PBE+rVV10L predicts that ordered ZrS1.5Te0.5 [P3m1, no. 156] has a DOS near E_F (about ±0.2 eV) of 0.507 states/eV per atom.

DFT-PBEsol gives B2 AlPd a DOS near E_F (about ±0.2 eV) of 0.315 states/eV per atom and a mean Fermi speed of 10.49 10⁵ m/s.

TPSS predicts that Pd2Ge [P6_3/mmc, no. 194] has a DOS near E_F (about ±0.2 eV) of 0.517 states/eV per atom.

vdW-DF-C09 gives WZr4C5 [R-3m, no. 166] ((0001) in-plane biaxial strain of -1%) a DOS near E_F (about ±0.2 eV) of 0.238 states/eV per atom, an energy difference ΔE with respect to the unstrained lattice of 3.691 meV per atom and an average of the two in-plane principal stresses (tension taken as positive) of -5.227 GPa.

DFT-PBE gives VW2N3 [P-6, no. 174] a DOS near E_F (about ±0.2 eV) of 0.823 states/eV per atom.

rSCAN predicts that SnSi3CGe3 [Pmm2, no. 25] has a DOS near E_F (about ±0.2 eV) of 0.102 states/eV per atom.

DFT-PBE predicts that Ba2TiTaO6 [P4/mmm] (-3% biaxial strain in the (001) plane, other dimensions held) has a DOS near E_F (about ±0.2 eV) of 0.207 states/eV per atom, an energy difference ΔE with respect to the unstrained lattice of 34.87 meV per atom and an average of the two in-plane principal stresses (tension taken as positive) of -14.96 GPa.

DFT (LDA) gives NbWMoS6 [Cm] (-3% biaxial strain in the (010) plane) a DOS near E_F (about ±0.2 eV) of 0.327 states/eV per atom.

revPBE gives Co2Nb [Fd-3m, no. 227] ((111) plane strained biaxially by +1%, remaining dimensions unchanged) a DOS near E_F (about ±0.2 eV) of 1.607 states/eV per atom.

WC predicts that NiCoGeSi [Pmm2, no. 25] ((010) plane strained biaxially by +2.4%, remaining dimensions unchanged) has a DOS near E_F (about ±0.2 eV) of 0.451 states/eV per atom, a mean Fermi speed of 3.437 10⁵ m/s, a spin polarization near the Fermi level of -40.98 % and a maximum spin magnetic moment on a single atom of 0.366 Bohr magnetons.

DFT-PBE gives SnZn2Se2Te [I4/mmm, no. 139] a DOS near E_F (about ±0.2 eV) of 0.256 states/eV per atom.

AM05+SOC predicts that hexagonal close-packed Ir ((0001) in-plane biaxial strain of +1%) has a DOS near E_F (about ±0.2 eV) of 1.229 states/eV per atom.

DFT-PBEsol gives beta-AuTi3 [Pm-3n, no. 223] ((001) plane strained biaxially by +2%, remaining dimensions unchanged) a DOS near E_F (about ±0.2 eV) of 1.011 states/eV per atom, an energy difference ΔE with respect to the unstrained lattice of 12.75 meV per atom and an average of the two in-plane principal stresses (tension taken as positive) of 6.611 GPa.

DFT-PBEsol predicts that rutile VO2 (uniaxial strain ∥ [001]: -1.2%) has a DOS near E_F (about ±0.2 eV) of 0.518 states/eV per atom, a spin polarization near the Fermi level of 72.01 %, a maximum spin magnetic moment on a single atom of 0.977 Bohr magnetons, an energy difference ΔE with respect to the unstrained lattice of 1.614 meV per atom and a uniaxial normal stress (compression negative) of -4.067 GPa.

DFT-PBE gives Sr2TiMnO6 [P4/mmm] (-1.6% biaxial strain in the (001) plane) (remark: not the ground state; doubtful) a DOS near E_F (about ±0.2 eV) of 0.069 states/eV per atom and a spin polarization near the Fermi level of 75.92 %.

DFT-PBEsol predicts that NbTiN2 [Pmm2, no. 25] (in the TiWN2 lattice) has a DOS near E_F (about ±0.2 eV) of 0.567 states/eV per atom, a mean Fermi speed of 3.059 10⁵ m/s, a polycrystalline shear modulus in the Voigt-Reuss-Hill approximation of 205.4 GPa, a Hill-averaged Young's modulus of 515.7 GPa, a ν (Hill average) of 0.256 and a speed of sound (longitudinal, polycrystalline) of 9.307 km/s.

DFT-PBE predicts that Ti2NbHfSi4 [Pmm2, no. 25] (P = 12 GPa) has a DOS near E_F (about ±0.2 eV) of 0.543 states/eV per atom.

DFT-r2SCAN gives cubic perovskite FeBiO3 a DOS near E_F (about ±0.2 eV) of 0.402 states/eV per atom, a spin polarization near the Fermi level of -43.15 % and a maximum spin magnetic moment on a single atom of 3.366 Bohr magnetons. As measured, FeBiO3 (perovskite, R3c) has an ordered moment of 3.7 μB (for Fe, neutron diffraction).

DFT-PBEsol gives FeZrBa2O6 [Fm-3m, no. 225] (P = 6 GPa) a DOS near E_F (about ±0.2 eV) of 0.368 states/eV per atom, a spin polarization near the Fermi level of -99.48 % and a maximum spin magnetic moment on a single atom of 1.595 Bohr magnetons.

DFT-PBE predicts that Al4Ni2PtRu [R-3m, no. 166] has a DOS near E_F (about ±0.2 eV) of 0.578 states/eV per atom.

DFT-PBE gives L12 PtNi3 [Pm-3m] (at 6 GPa) a DOS near E_F (about ±0.2 eV) of 1.608 states/eV per atom, a mean Fermi speed of 2.546 10⁵ m/s, a spin polarization near the Fermi level of -64.39 %, a maximum spin magnetic moment on a single atom of 0.700 Bohr magnetons, a ħω_p (directional average) of 6.533 eV and a directionally averaged resistivity–mean free path product of 4.725 10⁻¹⁶ Ω m².

LAK predicts that MnP-type IrSi [Pnma, no. 62] has a DOS near E_F (about ±0.2 eV) of 0.343 states/eV per atom.

DFT-PBE gives Hg3S2Te [I4/mmm, no. 139] a DOS near E_F (about ±0.2 eV) of 0.446 states/eV per atom.

optB88-vdW predicts that PdIn2Sn2 [I4mm] has a DOS near E_F (about ±0.2 eV) of 0.482 states/eV per atom.